Computed values

formula; system; functional; remark; N-Ga bond length (min) [angstrom]; maximum bond distance r_max(N–Ga) [angstrom]; N–Ru(ads) bond length [angstrom]
bare, unpassivated (10-10) GaN; "surface N atom (bonded to 3 Ga, and to Ru of the adsorbate; 0.1 Å below the adsorbate-free surface's top heavy atom) beside reacted RuO4 (split into O3Ru (on Ga and N) and O (on Ga)), coverage 1.01 per nm²"; r2SCAN+rVV10; other products may be lower; 1.91; 1.94; 2.13